Simulation summary

Task: estimate the harmonic transition-state theory on optB88-vdW//rev-vdW-DF2 result for the reaction Ni(iPr-dad)2* → Ni(iPr-dad)* + iPr-dad* on Al/Ni-terminated NiAl(110) precovered with 1.8 CH3CH(CH2)CH3 per nm² (1.64 nm² cell, iPr-dad: 1,4-diisopropyl-1,4-diazabutadiene) (remark: the same calculation in rev-vdW-DF2 missed its lab check on clean surfaces' barriers; any barrier to entering the layer is left out; DFT didn't follow the whole path; may be too fast, as any rise to the separated fragments isn't counted).
Answer: decadic logarithm of the reactive sticking coefficient at 300 °C in the absence of blocking by the layer -2.5

Q: What does harmonic transition-state theory on rev-vdW-DF2 give for the reaction Cu(P(CH3)3)(acac)* → Cu(acac)* + P(CH3)3* on Al-terminated θ-CuAl2(001) precovered with 1.6 acac per nm² (1.83 nm² cell, acac: acetylacetonate) (remark: this method missed its lab check on clean surfaces' barriers; the saddle has no imaginary mode on a rigid slab; the surface itself rearranges; any barrier to entering the layer is left out; may be too fast, as any rise to the separated fragments isn't counted)?
A: The decadic logarithm of the reactive sticking coefficient at 300 °C in the absence of blocking by the layer is 0.0.

Task: estimate the harmonic transition-state theory on r²SCAN+rVV10//rev-vdW-DF2 result for the reaction Mo(acac)3* → Mo(acac)2* + acac* on Mo(110) precovered with 4.6 CH$_{3}$ per nm² (1.75 nm² cell, acac: acetylacetonate) (remark: the same calculation in rev-vdW-DF2 missed its lab check on clean surfaces' barriers; any barrier to entering the layer is left out; may be too fast, as any rise to the separated fragments isn't counted).
Answer: decadic logarithm of the reactive sticking coefficient at 300 °C in the absence of blocking by the layer 0.0

Q: What does harmonic transition-state theory on RPBE//rev-vdW-DF2 give for the reaction TiBr4* → TiBr3* + Br* on Al-terminated γ-TiAl(110) precovered with 6.6 C2H5 per nm² (surface cell area 1.37 nm²) (remark: the barrier may be too high, as the path starts above the reactants' lowest state; the surface itself rearranges; may include the slab's own magnetism; the layer rearranges into a higher form than its reference, and a lower one may exist; may include a further rebuilding of the surface; may be too fast, as any rise to the separated fragments isn't counted)?
A: The decadic logarithm of the reactive sticking coefficient at 300 °C in the absence of blocking by the layer is -32.8.

Task: estimate the harmonic transition-state theory on optB88-vdW//rev-vdW-DF2 result for the reaction Ni(tmeda)Cl2* → NiCl2* + tmeda* on Ni/Si-terminated NiSi(111) precovered with 7.8 Ni per nm² (1.54 nm² cell, tmeda: tetramethylethylenediamine) (remark: the same calculation in rev-vdW-DF2 missed its lab check on clean surfaces' barriers; the path may rise further; only an estimate, as no saddle converged; may be too fast, as any rise to the separated fragments isn't counted).
Answer: log10 of the reactive sticking coefficient at 300 °C 0.0

Task: estimate the harmonic transition-state theory on rev-vdW-DF2 result for the reaction HI* → H* + I* on Ru(0001) precovered with 2.9 CH2CHCH2 per nm² (1.02 nm² cell) (remark: this method missed its lab check on clean surfaces' barriers; any barrier to entering the layer is left out).
Answer: decadic logarithm of the reactive sticking coefficient at 300 °C in the absence of blocking by the layer 0.0

Task: estimate the harmonic transition-state theory on optB88-vdW//rev-vdW-DF2 result for the reaction IrCp(CO)2* → IrCp(CO)* + CO* on Ir(111) precovered with 5.6 NH per nm² (1.61 nm² cell) (remark: the same calculation in rev-vdW-DF2 missed its lab check on clean surfaces' barriers; the layer has a lower arrangement that the search missed; counts from the reactant's rearranged layer; the top may be too high, as its layer is in a higher form than the reactant's; the search may have missed a lower arrangement of the layer; may be too fast, as any rise to the separated fragments isn't counted).
Answer: decadic logarithm of the reactive sticking coefficient at 300 °C in the absence of blocking by the layer 0.0

Q: What does harmonic transition-state theory on optB88-vdW//rev-vdW-DF2 give for HCOOH* → CHOH* + O* on Rh(111) with 2.5 Me-amd per nm² (1.57 nm² cell, Me-amd: N,N'-dimethylacetamidinate) (remark: the same calculation in rev-vdW-DF2 missed its lab check on clean surfaces' barriers; the barrier may be too high, as the path starts above the reactants' lowest state; any barrier to entering the layer is left out)?
A: The decadic logarithm of the reactive sticking coefficient at 300 °C in the absence of blocking by the layer is -5.4.

Task: estimate the harmonic transition-state theory on rev-vdW-DF2 result for the reaction WOCl4* → WCl4* + O* on Si-terminated tetragonal WSi2(112) precovered with 6.4 Cl per nm² (1.24 nm² cell) (remark: this method missed its lab check on clean surfaces' barriers; the layer has a lower arrangement that the search missed; the saddle has no imaginary mode on a rigid slab; the surface itself rearranges; the layer rearranges into a higher form than its reference, and a lower one may exist; may include a further rebuilding of the surface; DFT didn't follow the whole path; the saddle is mainly another motion than the bond's breaking; may be too fast, as any rise to the separated fragments isn't counted).
Answer: decadic logarithm of the reactive sticking coefficient at 300 °C in the absence of blocking by the layer -14.2

Task: estimate the harmonic transition-state theory on optB88-vdW//rev-vdW-DF2 result for RuF₅* → RuF₄* + F* on the Al-terminated RuAl(100) surface with 5.6 CH₃/nm² preadsorbed (supercell area of 1.07 nm²) (remark: the same calculation in rev-vdW-DF2 missed its lab check on clean surfaces' barriers; the layer rearranges into a higher form than its reference, and a lower one may exist; any barrier to entering the layer is left out).
Answer: decadic logarithm of the reactive sticking coefficient at 300 °C in the absence of blocking by the layer 0.0

Q: What does harmonic transition-state theory on optB88-vdW//rev-vdW-DF2 give for the reaction SiHCl3* → SiHCl2* + Cl* on Si-terminated MnP-type RhSi(011) (axes b < a < c) precovered with 3.8 CH2CHCH2 per nm² (surface cell area 1.58 nm²) (remark: the same calculation in rev-vdW-DF2 missed its lab check on clean surfaces' barriers; the layer has a lower arrangement that the search missed; the layer rearranges into a higher form than its reference, and a lower one may exist; any barrier to entering the layer is left out; the saddle is mainly another motion than the bond's breaking; may be too fast, as any rise to the separated fragments isn't counted; further bonds break past the saddle)?
A: The decadic logarithm of the reactive sticking coefficient at 300 °C in the absence of blocking by the layer is -2.2.

Task: estimate the harmonic transition-state theory on RPBE//rev-vdW-DF2 result for the dissociation of adsorbed Si$_{3}$H$_{8}$ into adsorbed SiH$_{3}$SiH$_{2}$SiH$_{2}$ and H on F-covered, Si-terminated tetragonal MoSi$_{2}$(112) (14.5 F nm⁻²) (surface cell area 1.24 nm²) (remark: the layer has a lower arrangement that the search missed; the barrier may be far too high, as the path may not begin at the reactant's lowest pose; the surface itself rearranges; counts from the reactant's rearranged layer; the top may be too high, as its layer is in a higher form than the reactant's; may include a further rebuilding of the surface).
Answer: decadic logarithm of the reactive sticking coefficient at 300 °C in the absence of blocking by the layer -27.4